Q: What does an optimally tuned hybrid with spin-orbit coupling give for the strontium aluminum niobium oxide SrAlNbO5 (C2/c)?
A: The computed VBM–CBM gap is 5.7 eV.

Task: estimate the r²SCAN+rVV10 result for lithium hexafluorozirconate (Li2ZrF6) (P-31m).
Answer: crystallographic density Dx 3.75 g/cc, signed distance to the hull of all other phases (positive above) 7 meV/atom and cohesive energy 5.34 eV per atom

Task: estimate the r2SCAN result for LiNiAc2O6 (Fm-3m).
Answer: crystallographic density Dx 8.74 g/cc, signed distance to the hull of all other phases (positive above) -1 meV/atom, cohesive energy 5.54 eV per atom and DOS(EF) 0.77 per eV per atom

Q: What does r²SCAN+rVV10 give for the potassium palladium bromide K2PdBr5 (P4/mmm)?
A: The crystallographic density Dx is 3.84 g/cc, the signed distance to the hull of all other phases (positive above) is 25 meV/atom and the cohesive energy is 2.89 eV per atom.

Q: What does r2SCAN give for zinc-blende AlP (F-43m)?
A: The formation energy is -0.7 eV per atom.
In experiments on AlP (F-43m), the formation enthalpy is -39.8 kcal/mol (298 K).

Task: estimate the HSE06 result for the cesium thallium fluoride Cs2TlF5 (Cmcm).
Answer: computed minimum direct energy gap 5.09 eV

Q: What does HSE06 give for the rubidium beryllium phosphide Rb4BeP2 (R-3m)?
A: The computed minimum direct energy gap is 1.84 eV.

Task: estimate the LDA result for Cs4Al3F13 (P4/mmm).
Answer: magnetization M 0.0 μB per atom